When a (1 1 0) slab of B2 CsH (7.9 Å film) is calculated with PBEsol (remark: doubtful: the cell, or its vacuum, may be too small for this result), the EA is 0.72 eV. When a sheet of Pt2SSe3 is calculated with r2SCAN (remark: doubtful), the EA is 4.61 eV. When a (10-10) slab of RhNaRb2Br6 (about 13 Å thick (on the ordered crystal's own axes), with Tl for the outermost Rb) is calculated with sX-LDA, the EA is 4.27 eV. When a (0 1 0) slab of orthorhombic PdY2Ge (Amm2) (3.9 Å film) is calculated with WC, the EA is 1.43 eV. When a (11-20) slab of rhombohedral Pb4GeTe5 (R-3m) (8.9 Å film) is calculated with r2SCAN, the EA is 3.80 eV. We ran HSE12+SOC on the (100) surface of NbAsO5 (P4/n) (13.2 Å film) and found that its EA is 4.76 eV. When a (001) film of CsNaZnS2 (about 8 Å thick (on the ordered crystal's own axes)) is calculated with PBEsol, the EA is 2.29 eV. We ran rVV10 on a sheet of In2S2Se (R-3m) (1 layer) and found that its EA is 6.03 eV. We ran LDA on a (0 0 1) slab of cubic TlCl (Fm-3m) (9.5 Å film) and found that its EA is 3.19 eV. We ran r2SCAN+rVV10 on a (1 0 0) slab of tetragonal CrLiKO4 (I-4) (11.0 Å film) and found that its EA is 2.73 eV. We ran PBEsol+D3(BJ) on a (010) slab of HCdOF (about 11 Å thick (on the ordered crystal's own axes), with Br for the outermost F) and found that its EA is 5.13 eV. We ran r2SCAN+SOC on a (1 1 0) slab of tetragonal ULi4O5 (I4/m) (4.7 Å film) and found that its EA is 3.07 eV. We ran TASK on a 2D sheet of triclinic PtTeCl2 (P-1) (1 layer) and found that its EA is 5.22 eV. When a phosphorus dopant on a selenium site in a sheet of MoSSe (1 in 12) is calculated with r2SCAN+D3(BJ)-ATM, the EA is 5.43 eV. When an aluminum dopant on a germanium site in a sheet of GeO (12.5% Al) is calculated with r2SCAN (remark: doubtful), the EA is 3.14 eV. When a (11-20) slab of rhombohedral TaTlF6 (R-3m) (7.8 Å film) is calculated with PBEsol, the EA is 3.45 eV. We ran HSEsol on the (010) surface of Hg2InSe (C2/m) (10.2 Å film) and found that its EA is 4.45 eV. We ran HSE06 on a (11-20) slab of rhombohedral ordered In0.25Al0.75As0.75Sb0.25 (R3m) (10.4 Å film) and found that its EA is 4.16 eV. When a neutral vacant selenium site in a sheet of PtSe2Br2 (20-atom cell) is calculated with r2SCAN (remark: doubtful), the EA is 6.15 eV. When a (10-10) slab of rhombohedral SnPbSSe (R-3m) (3.6 Å film) is calculated with WC, the EA is 3.77 eV. When a (100) film of CaBi2F8 (about 8 Å thick (on the ordered crystal's own axes), with H for the outermost F) is calculated with HISS, the EA is 2.43 eV. We ran r2SCAN on a (11-20) slab of rhombohedral ordered Cd0.2Hg0.6Zn0.2Te (R3m) (4.5 Å film) and found that its EA is 3.49 eV. When a (11-20) slab of trigonal ordered Ba0.5Ca0.5ZnSn (P-3m1) (4.7 Å film) is calculated with HSE06 (remark: doubtful), the EA is 2.97 eV. When a (1 0 0) slab of orthorhombic ordered Hg0.5Zn0.5Te (Pmn21) (4.4 Å film) is calculated with PBEsol, the EA is 3.52 eV. When the (100) surface of CaAg2SnS4 (I-42m) (12.2 Å film) is calculated with HSE06, the EA is 3.96 eV. When the (100) surface of Cd4ZnS4Te (Imm2) (8.3 Å film) is calculated with r2SCAN+rVV10, the EA is 4.04 eV. We ran HSE06 on a (11-20) slab of hexagonal SrLiP (P63/mmc) (8.7 Å film) and found that its EA is 2.04 eV. We ran r2SCAN on the (100) surface of stannite Cu2CdGeSe4 (I-42m) (14.3 Å film) and found that its EA is 4.99 eV. We ran PBEsol on a (0 0 1) slab of monoclinic NbAl2KO6 (C2/c) (5.7 Å film) and found that its EA is 2.12 eV. We ran r2SCAN on the (010) surface of AgZnInSe3 (Cm) (4.1 Å film) and found that its EA is 3.85 eV. We ran optB86b-vdW on a (11-20) slab of trigonal PtSrPoO6 (P312) (10.8 Å film) and found that its EA is 5.58 eV. When a (11-20) slab of hexagonal YH2Cl (P6/mmm) (11.4 Å film) is calculated with r2SCAN, the EA is 3.29 eV.